Calculated properties

Cl$_{2}$ on an amorphous SiO$_{2}$ surface with an Si-CH$_{3}$ density of 4.1 nm⁻², coverage 0.69 per nm², intact by RPBE-D3//r²SCAN+rVV10 (remark: not checked against measurements; one small patch, and a learned potential made the glass; at best metastable, as a reacted form is lower in r2SCAN+rVV10) => adsorption energy E$_{ads}$ (negative = exothermic) -0.34 eV